Computed values

Calculations on orthorhombic Ti3Ru3Ir2RhAl3 (Imm2, orthorhombic) with HSE06 yield an energy relative to the composition-weighted average of TiRuRhAl and TiRuIrAl in their F-43m forms of 0.459 meV per atom.